{"compound": "InGaZnO4 in a low-density amorphous state at 5.53 g/cm³", "system": "O atom (bonded to 2 In, 1 Ga and 1 Zn; 3.09 Å from the defect) at an O vacancy holding one H (charge -1; as H on metal; the missing O was bonded to 2 In and 1 Zn; nearest metals Zn at 1.7 Å, In at 1.7 Å, In at 2.3 Å, Zn at 3.2 Å and In at 3.3 Å)", "method": "r²SCAN", "remark": "such values missed their lab check; a learned potential made the glass; metals trap two of the electrons, and in HSE06 such forms are almost never as stable as charge +1", "¹⁷O quadrupole coupling constant (C_Q) [MHz]": -3.36, "electric-field-gradient (EFG) asymmetry η": 0.52}
{"compound": "hydroxylated α-Al2O3 substrate, (0001) face, bridging OH site density 15.3 nm⁻²", "system": "reaction O-H* + Al(OiPr)3 → O-Al(OiPr)2* + iPrOH (first ligand exchange), 1.37 nm² supercell", "method": "RPBE//r²SCAN+rVV10", "remark": "r2SCAN+rVV10 missed its lab check on barriers", "E_a from the adsorbed state [eV]": 0.35, "E_TS − E(separated reactants) [eV]": -0.59}
{"compound": "Sn-substituted Pca2₁ Hf0.5Zr0.5O2, 6.25% of cation sites", "system": "fully relaxed Hf15Zr15Sn2O64 supercell, one special quasi-random structure", "method": "r²SCAN+rVV10", "remark": "not checked against measurements", "average ion-clamped dielectric constant ε_∞": 4.88}
{"compound": "CoSi2(111) (bare, Si-Co-Si termination)", "system": "O atom (bonded to C, and to Si of the surface) of intact adsorbed COS, adsorbate coverage of 0.91 per nm²", "method": "PBEsol ΔSCF on r²SCAN+rVV10 geometries", "remark": "its lab check passed, but had no case like this; at best metastable, as a reacted form is lower", "O 1s core-electron binding energy (CEBE) from E_F on a scale anchored to one measured line [eV]": 531.72}